Simulation summary

- Cd2NpO6Pd (space group C2/m, monoclinic): DFT-r2SCAN m_e* along c 1.0 m0, electron m* (∥ b) 1.2 m0